Relaxed structures from a DFT study of the aqueous cleavage of the Si-O bond of Si(OH)F2-OSiH3 (a cluster model of SiO2) by water; 4 further explicit waters

They can include metastable forms and fragments. Learned potentials proposed many of the starting structures.

The reactants' complex (2 F, 14 H, 7 O and 2 Si atoms, singlet), relaxed in B3LYP-D4 in a continuum of water:
25
pbc="F F F"
O -0.229 -1.658 0.624
Si 0.963 -2.046 -0.369
F 1.554 -3.48 0.033
F 0.373 -2.286 -1.837
O 2.149 -0.988 -0.466
Si 3.44 -0.069 0.009
O -2.957 0.886 1.748
O -0.859 0.942 -2.051
O 0.7 2.068 -0.101
O -0.221 0.515 1.931
O -2.565 -0.644 -0.534
H -0.196 -0.788 1.189
H 3.154 0.542 1.324
H 4.624 -0.953 0.11
H 3.666 0.967 -1.019
H -3.216 1.791 1.514
H -2.976 0.386 0.9
H -0.382 0.363 -2.665
H -1.506 0.354 -1.596
H 0.435 2.999 -0.056
H 0.164 1.684 -0.84
H -1.186 0.726 1.971
H 0.142 1.149 1.258
H -1.86 -1.21 -0.151
H -3.211 -1.251 -0.927

The products' complex (2 F, 14 H, 7 O and 2 Si atoms, singlet), relaxed in B3LYP-D4 in a continuum of water:
25
pbc="F F F"
O 2.31 -0.638 -0.783
Si 2.451 0.832 -0.174
F 3.773 0.836 0.73
F 2.761 1.933 -1.296
O -0.218 -0.499 1.798
Si 0.512 -1.937 2.199
O 0.085 -1.474 -1.824
O -0.781 2.816 -0.773
O -1.808 0.493 -1.706
O -2.582 -0.598 0.665
O 1.182 1.385 0.652
H 1.438 -0.96 -1.191
H 0.371 -2.921 1.098
H -0.084 -2.503 3.434
H 1.94 -1.62 2.425
H -0.275 -2.185 -1.271
H 0.61 0.708 1.131
H -0.346 3.39 -1.422
H -2.412 0.627 -2.452
H -3.249 -0.043 1.096
H -1.457 1.391 -1.462
H -2.421 -0.182 -0.219
H -1.145 -0.522 1.401
H -0.049 2.431 -0.244
H -0.604 -0.763 -1.812

An intermediate (2 F, 14 H, 7 O and 2 Si atoms, singlet), relaxed in B3LYP-D4 in a continuum of water:
25
pbc="F F F"
O 0.847 -1.279 -1.353
Si 1.434 -0.864 0.168
F 3.039 -1.209 -0.323
F -0.192 -0.473 0.618
O 1.519 -2.021 1.358
Si 0.476 -2.581 2.502
O -1.724 1.996 -1.276
O -1.091 -0.005 -2.722
O -2.56 0.783 0.845
O 1.852 0.727 0.526
O 0.506 2.883 -0.416
H 1.536 -1.576 -1.965
H -0.74 -3.17 1.889
H 0.075 -1.508 3.446
H 1.191 -3.638 3.257
H -1.498 1.192 -1.888
H -1.724 0.277 0.943
H -1.832 -0.619 -2.844
H -0.404 -0.511 -2.209
H 1.065 3.267 -1.11
H -2.621 1.34 1.636
H -0.819 2.39 -0.969
H 2.795 0.909 0.398
H -2.14 1.592 -0.436
H 1.009 2.098 -0.072

An intermediate (2 F, 14 H, 7 O and 2 Si atoms, singlet), relaxed in B3LYP-D4 in a continuum of water:
25
pbc="F F F"
O -0.316 1.409 -0.797
Si -1.267 0.098 -1.177
F -2.832 0.146 -0.72
F -1.671 0.711 -2.704
O -0.62 -1.287 -1.785
Si -0.257 -1.896 -3.275
O 1.495 -1.65 0.859
O -0.927 -0.591 0.507
O -1.422 0.852 2.591
O 1.024 1.88 3.108
O 2.025 1.132 0.686
H -0.248 2.073 -1.5
H -1.49 -2.134 -4.062
H 0.634 -0.973 -4.018
H 0.442 -3.183 -3.055
H 1.635 -2.138 1.686
H 1.783 -2.251 0.152
H -1.133 -0.011 1.32
H -0.035 -1.02 0.644
H -0.565 1.303 2.822
H -2.044 1.568 2.387
H 1.454 1.663 2.239
H 1.072 2.845 3.184
H 1.227 1.297 0.135
H 2.034 0.157 0.773

An intermediate (2 F, 14 H, 7 O and 2 Si atoms, singlet), relaxed in B3LYP-D4 in a continuum of water:
25
pbc="F F F"
O -2.837 0.88 0.671
Si -1.193 1.066 0.728
F -1.26 2.699 1.111
F -0.398 0.725 2.113
O -1.158 -0.798 0.387
Si -2.458 -1.832 0.091
O 0.673 -0.574 -2.366
O 2.834 -0.112 1.405
O 2.325 2.191 0.011
O -0.245 1.348 -0.594
O 1.117 -1.722 0.102
H -3.358 1.682 0.825
H -3.207 -1.391 -1.103
H -1.825 -3.145 -0.169
H -3.332 -1.921 1.277
H 2.725 0.755 0.938
H 0.031 -1.054 -2.913
H 1.208 -1.459 -0.84
H 3.764 -0.354 1.284
H 1.32 -0.214 -2.993
H 2.292 2.998 0.547
H 1.387 2.003 -0.228
H -0.013 0.611 -1.204
H 1.779 -1.162 0.597
H -0.17 -1.22 0.324
